First-principles data

α-Al2O3 (0001) (hydroxylated, bridging OH: 15.3 nm⁻²), adsorbed product of the step O-H* + SiH(NMe2)3 → O-SiH(NMe2)2* + HNMe2, surface concentration Γ = 0.73 nm⁻² | r2SCAN on r2SCAN+rVV10 geometries (remark: the product may have lower forms) | ΔVL on adsorption with respect to the adsorbate-free substrate 0.00 eV
amorphous SiO2 after drying, with 1.4 free OH/nm² and exposed, strained Si centers, intact adsorbed pyrrole, surface concentration Γ = 0.69 nm⁻² | r2SCAN on r2SCAN+rVV10 geometries (remark: one small patch, and a learned potential made the glass; the surface is metastable, as it has a lower form) | ΔVL on adsorption with respect to the adsorbate-free substrate -0.96 eV